Simulation summary

Formula	Symmetry	Case	Functional	Remark	Result
a-SiO2 functionalized with OH at 4.1 groups/nm²	-	C atom (in a molecule with no bond to the surface; bonded to 3 C) of intact adsorbed benzaldehyde, surface coverage 0.69 nm⁻²	PBEsol ΔSCF on r2SCAN+rVV10 geometries	its lab check passed, but had no case like this; one small patch, and a learned potential made the glass; the surface is metastable, as it has a lower form; at best metastable, as a reacted form is lower	core-level C 1s binding energy (from the vacuum level of the adsorbate-free surface, calibrated to one measured line) 290.79 eV
O interstitial defect in amorphous InGaZnO4	-	at a site where it rests at charge 0 as a peroxide ion, with O bonded to Ga at 1.85 Å, In at 2.28 Å, In at 2.29 Å, and O bonded to Zn at 1.96 Å, In at 2.22 Å	DD-PBE0	a learned potential made the glass; not checked against measurements, and a related check on crystals missed; one site in one model	transition level below conduction band (0/-2) 1.42 eV; transition level above valence band (0/-2) 2.00 eV
zinc-blende BAs	-	Zr_B	r2SCAN meta-GGA	-	distance from the Zr atom to its nearest neighbour, As (charge +1) 2.38 Å; displacement of the Zr atom from the lattice site (charge +1) 1.02 Å
substitutional F at a site 3.0 Å below the Ru(10-10) surface	-	-	r2SCAN+rVV10 on rescaled rev-vdW-DF2 geometries	the same calculation in rev-vdW-DF2 missed its lab check on pure metals	substitution energy (F taken from gaseous HF minus ½ H2, Ru returned to solid Ru) 4.38 eV; segregation energy (from the like site 4.6 Å deep, negative if this site is favored) 0.00 eV
unimolecular gas-phase decomposition of GeCl(OH)3 to GeCl(OH)2 + OH	-	-	ωB97M-V//ωB97X-D3(BJ)	not checked against measurements	bond dissociation energy at 0 K 4.30 eV
one Na atom on free-standing monolayer h-BN with a single B vacancy, at 6% biaxial tension	-	where it lands	r2SCAN+rVV10	-	Bader charge of Na 0.89 e; Hirshfeld moment of Na 0.01 μB; net spin moment 2 μB; shortest Na-N distance 2.35 Å
gaseous AlMe2(O2CH)	-	-	PBE0-D3(BJ)	-	dipole moment 1.04 D; HOMO energy -7.69 eV; theoretical HOMO-LUMO gap 6.88 eV; zero-point energy 251.9 kJ/mol; standard entropy at 298 K 370 J/(mol K); harmonic wavenumber of the strongest infrared band 736 cm-1
pseudomorphic Mo/V(110)	-	-	rev-vdW-DF2	the same calculation in r2SCAN+rVV10 missed its lab check on wetting	energy per atom to add monolayer 1 from the unstrained bulk metal (negative if it wets) -0.05 eV; energy per atom to add monolayer 2 from the unstrained bulk metal 0.28 eV; energy per atom to add monolayer 3 from the unstrained bulk metal 0.18 eV; change in surface energy from the first monolayer, against the bulk metal -0.12 J/m²; binding energy per atom of the first monolayer against free atoms (positive if bound) 6.81 eV; energy per atom to bury the first monolayer under the substrate's top layer 0.08 eV
single N-for-O substitution in an amorphous oxide with cation composition In:Ga:Zn = 5:1:6	-	per-site values, averaged	DD-PBE0	a learned potential made the glass; not checked against measurements, and a related check on crystals missed	transition level below conduction band (+1/-1) 0.82 eV; transition level above valence band (+1/-1) 2.08 eV
reaction SbHCl(g) + e⁻ → SbH⁻(g) + Cl(g)	-	-	PBE0-D3(BJ)//ωB97X-D3(BJ)	not checked against measurements	thermochemical threshold energy at 0 K 1.93 eV
HfZrO4	Pc	N on O's site next to a vacancy of O, polar orthorhombic phase, Hf and Zr in alternate (001) planes, charge -1, on the O site with 2 Hf at 2.12 to 2.24 Å and 2 Zr at 2.15 to 2.26 Å and the O site with 2 Hf at 2.13 to 2.25 Å and 2 Zr at 2.13 to 2.26 Å	r2SCAN meta-GGA	-	Bader charge of Hf (one atom 1.7 Å from the defect's centre) 2.36 e; Bader charge of Hf (one atom 1.8 Å from the defect's centre) 2.42 e; Bader charge of O (one atom 2.7 Å from the defect's centre) -1.32 e; Bader charge of O (one atom 2.8 Å from the defect's centre) -1.36 e; Bader charge of O (one atom 2.9 Å from the defect's centre) -1.34 e; Bader charge of O (mean over 2 atoms 3.0 Å from the defect's centre) -1.35 e
zinc-blende AlAs	F-43m	P on Al's site	r2SCAN with HSE06 band edges	-	highest stable charge 2 e; lowest stable charge -1 e
amorphous TiO2 with 4.1 OH per 100 Å² of surface	-	reaction Ru(EtCp)2 → Ru(EtCp)* + EtCp* (Ru(EtCp)2 = bis(ethylcyclopentadienyl)ruthenium), at a gas pressure of 10 Pa, in a 1.46 nm² simulation cell	transition-state theory on optB88-vdW//r2SCAN+rVV10	r2SCAN+rVV10 missed its lab check on sticking probabilities; a higher saddle may lie on the way; one patch of a glass that a learned potential made; the product can fall back, so it assumes a further step that takes 1 s; the saddle covers only part of the step; the saddle may be that of another motion; with estimated vibrations	log10 of the net rate per site in s⁻¹, ignoring competing reactions (150 °C) -23.8; log10 of the net rate per site in s⁻¹, ignoring competing reactions (250 °C) -18.0; log10 of the net rate per site in s⁻¹, ignoring competing reactions (350 °C) -17.1; log10 of the net rate per site in s⁻¹, ignoring competing reactions (450 °C) -16.8
conversion of Al(CH3CH(CH2)CH3)Cl(ad) to AlCl(ad) + CH3CH(CH2)CH3(ad) on the mixed Al/Rh termination of RhAl(110)	-	-	rev-vdW-DF2	-	Al-C distance in the transition state (breaking bond) 2.65 Å; magnitude of the transition state's imaginary frequency (rigid slab) 130 cm-1; net Bader charge on the adsorbate in the transition state 0.31 e; zero-point correction to the forward barrier -0.07 eV
beta-Si3N4	-	La_Si, relaxed off-site La, interstitial–vacancy-like configuration, defect charge -1	HSE06 hybrid DFT	its small supercell probably lowers the symmetry	distance from La to N (the 5th nearest N among the neighbors of La and of its starting site) 4.00 Å; stretching force constant between La and N (the 5th nearest N among the neighbors of La and of its starting site) -0.6 eV/Å²
m-HfO2	-	Co_i, total magnetic moment 2 μB for q = +3 and 1 μB for q = +2	HSE06 hybrid DFT	such values missed their lab check	emission width at 0 K (electron capture at charge +3) 0.51 eV
an isolated pair of neutral Tc and Pd atoms	-	lowest electronic state found, relative to the separate atoms	scalar-relativistic MP2	not checked against measurements	interaction energy (0.9 Å apart) 323.8 eV; interaction energy (1 Å apart) 194.7 eV; interaction energy (1.1 Å apart) 118.5 eV; interaction energy (1.2 Å apart) 72.16 eV; interaction energy (1.3 Å apart) 43.58 eV; interaction energy (1.4 Å apart) 25.92 eV
Mo	Im-3m	kink in the step along [001] on the (110) surface, non-reconstructed (14 7 -1) vicinal model, 10.9 Å between kinks, 6.6 Å terraces, Mo site with CN = 9 for r_cut = 3.25 Å	DFT (PBEsol)	-	outward displacement from the bulk site (normal to the vicinal surface) -0.15 Å; mean change in its bond lengths from the bulk -2.6 %; centre of its occupied d states (relative to the Fermi level) -2.28 eV
silicon (100)-(2×1) surface, dimer dangling bonds each saturated by one H	-	reaction Si-H* + GaMe3 → Si-GaMe2* + CH4 (ligand exchange on a hydrogen-ended surface), surface supercell of 1.18 nm²	r2SCAN+rVV10	not checked against measurements	activation barrier (from the adsorbed state) 1.04 eV; transition-state energy (relative to the separated reactants) 0.60 eV; reverse barrier (from the adsorbed products) 1.69 eV; overall barrier (largest rise from any state to a later one, desorption included) 1.04 eV
hydroxylated rutile SnO2(110), with 4.7 terminal OH and 4.7 bridging OH per nm², after adsorbing 4.7 HF per nm²	-	1.29 nm² cell	HSE06//r2SCAN+rVV10	sensitive to the slab's thickness	shift of the vacuum level from the unmodified surface (against the potential deep in the slab) -0.10 eV
gas-phase reaction [AlH2(OH)]2 → 2 AlH2(OH)	-	-	r2SCAN-D4//PBE0-D3(BJ)	not checked against measurements	dissociation enthalpy at 298 K 237.1 kJ/mol
RhCp(C2H4)2/H2O thermal ALD process for Rh on Rh(111)	-	doses: 10 Pa for 2 s then 100 Pa for 10 s, with 5 s purges	a mean-field microkinetic model on rev-vdW-DF2 (worse than guessing on published processes)	this model missed its lab check; the model has no sink for the precursor's carbon, so any that stays limits growth; rests on which adsorbates are assumed to crowd each other; the precursor may go on decomposing, so the real window may end far lower; the film may be impure	lowest temperature of the ALD window (scanned from 50 to 400 °C) 375 °C
AlH(N(CH3)3)* → AlH* + N(CH3)3* on the Cu(111) surface	-	-	rev-vdW-DF2	-	Al-N distance in the transition state (breaking bond) 3.55 Å; magnitude of the transition state's imaginary frequency (rigid slab) 43 cm-1; net Bader charge on the adsorbate in the transition state 0.92 e; zero-point correction to the forward barrier -0.07 eV
a-InGaO (In:Ga = 1:2)	-	In atom (bonded to 5 O; 2.80 Å from the defect) at interstitial H (charge -1; as a hydroxyl; nearest metals In at 2.4 Å, In at 2.7 Å, In at 2.7 Å, In at 2.8 Å and In at 3.0 Å)	HSE06 on r2SCAN geometries	such values missed their lab check, which had only other elements; a learned potential made the glass; it may ionize in a larger cell; metals trap two of the electrons, and in HSE06 such forms are almost never as stable as charge +1; includes a lasting rearrangement of the glass	quadrupole coupling C_Q of ¹¹⁵In -153 MHz